* SiF$_{4}$ on the clean Ta-terminated (0001) surface of θ-TaN, undissociated, 1.12 molecules/nm²: r2SCAN+rVV10 (remark: the surface is metastable, as it has a lower form; at best metastable, as a reacted form is lower in r2SCAN+rVV10) shortest F_ads–Ta_surf bond distance 2.19 Å, largest change in silicon-fluorine bond length on adsorption 0.183 Å